First-principles data

- La5 Mg2 Y1 (I4/mmm): r2SCAN mean Bader basin volume (La) 35.1 Å³, mean Bader basin volume (Y) 33.6 Å³, mean Bader basin volume (Mg) 30.7 Å³